DFT results

Calculations on Mg segregated to a substitutional site at the Σ5 (210)[001] STGB in fcc Cu (one magnesium atom for every 0.14 nm² of grain boundary, elongated normal to it at 0 K with transverse dimensions constrained, 30-site bicrystal of least width 3.6 Å, boundaries separated by 12 Å, strain based on the clean bicrystal's length, positive values tensile) with DFT-PBEsol (remark: not fully relaxed) yield a normal stress σ at a strain of 24% of 8.5 GPa.